Task: estimate the GFN1-xTB (tight binding) result for WMoS4 [P-6m2] (remark: doubtful: it relaxed to a cell whose proportions differ from the given one's by over 8%).
Answer: lowest zone-centre optic mode frequency (negative when imaginary) 22.70 cm^-1

Task: estimate the non-SCC DFTB (tight binding) result for low cristobalite (silica) (-1% uniaxial strain along [001]).
Answer: lowest zone-centre optic mode frequency (negative when imaginary) 42.16 cm^-1

Q: What does PET-OMAD-S (machine-learned potential) give for Mo6TiPt [Pm-3]?
A: The lowest zone-centre optic mode frequency (negative when imaginary) is 102.0 cm^-1.

Task: estimate the LDA result for a two-dimensional crystal of tin(II) iodide.
Answer: lowest zone-centre optic mode frequency (negative when imaginary) 76.90 cm^-1

Q: What does MACE-MPA-0 (machine-learned potential) give for Hf2ZrTi3N6 [Cm]?
A: The lowest zone-centre optic mode frequency (negative when imaginary) is 99.11 cm^-1.

Task: estimate the SevenNet-0 (machine-learned potential) result for a two-dimensional crystal of palladium(II) bromide.
Answer: lowest zone-centre optic mode frequency (negative when imaginary) 53.23 cm^-1

Q: What does PBEsol give for WC-type hafnium monosulfide?
A: The lowest zone-centre optic mode frequency (negative when imaginary) is 314.2 cm^-1.

Q: What does PET-OMat-S (machine-learned potential) give for In3GaAl2N6 [P3m1]?
A: The lowest zone-centre optic mode frequency (negative when imaginary) is 56.45 cm^-1.

Task: estimate the PET-OMat-S (machine-learned potential) result for B2 nickel monoaluminide (+1.6% biaxial strain in the (111) plane, other dimensions held).
Answer: lowest zone-centre optic mode frequency (negative when imaginary) 267.5 cm^-1

Task: estimate the PBEsol result for rhombohedral antimony [R-3m].
Answer: lowest zone-centre optic mode frequency (negative when imaginary) 92.49 cm^-1

Task: estimate the r²SCAN result for a two-dimensional crystal of hafnium triselenide.
Answer: lowest zone-centre optic mode frequency (negative when imaginary) 43.26 cm^-1

Q: What does PBE give for SnCO4 [I-4] (-1.2% biaxial strain in the (001) plane)?
A: The lowest zone-centre optic mode frequency (negative when imaginary) is 145.5 cm^-1, the direction-averaged optical dielectric constant is 3.451, the mean long-wavelength refractive index is 1.858 and the double refraction (n_e − n_o) is 0.029.

Task: estimate the r²SCAN result for Nb2CuAl [Pmmm] (+1% biaxial strain in the (001) plane).
Answer: lowest zone-centre optic mode frequency (negative when imaginary) 108.7 cm^-1

Q: What does r²SCAN give for a two-dimensional crystal of molybdenum ditelluride (+0.5% biaxial strain in its plane)?
A: The lowest zone-centre optic mode frequency (negative when imaginary) is 117.0 cm^-1.

Q: What does MACE-MPA-0 (machine-learned potential) give for Si2Mo2CN [Cmmm] (remark: doubtful: it relaxed to a cell whose proportions differ from the given one's by over 8%)?
A: The lowest zone-centre optic mode frequency (negative when imaginary) is -341.5 cm^-1.

Q: What does PBEsol give for La2InGaO6 [R3]?
A: The lowest zone-centre optic mode frequency (negative when imaginary) is 120.2 cm^-1.

Task: estimate the SevenNet-l3i5+D3(BJ) (machine-learned potential) result for tetradymite-type Sb2SeTe2 [R-3m] (+1.5% shear strain between [11-20] and [0001]).
Answer: lowest zone-centre optic mode frequency (negative when imaginary) 41.39 cm^-1

Task: estimate the rigid-ion Morse (force field) result for rutile tin dioxide [P42/mnm] (at 5 GPa).
Answer: lowest zone-centre optic mode frequency (negative when imaginary) 157.8 cm^-1

Q: What does SevenNet-l3i5 (machine-learned potential) give for BaSn3 [Pm-3m]?
A: The lowest zone-centre optic mode frequency (negative when imaginary) is -65.39 cm^-1.

Q: What does PBEsol give for a two-dimensional crystal of tin diselenide (-1.5% biaxial strain in its plane)?
A: The lowest zone-centre optic mode frequency (negative when imaginary) is 111.1 cm^-1.

Q: What does r²SCAN give for Cr3Si-type Mo3Os (+2.4% biaxial strain in the (001) plane)?
A: The lowest zone-centre optic mode frequency (negative when imaginary) is 78.41 cm^-1.

Q: What does PBE give for a two-dimensional crystal of antimony telluride (+1% biaxial strain in its plane)?
A: The lowest zone-centre optic mode frequency (negative when imaginary) is 44.19 cm^-1.

Task: estimate the MACE-MPA-0+D3(BJ) (machine-learned potential) result for Al4PAsSb2 [Cm] (-1% biaxial strain in the (100) plane).
Answer: lowest zone-centre optic mode frequency (negative when imaginary) 65.71 cm^-1

Q: What does PBE give for lithium nitrate [R-3c]?
A: The lowest zone-centre optic mode frequency (negative when imaginary) is 132.2 cm^-1.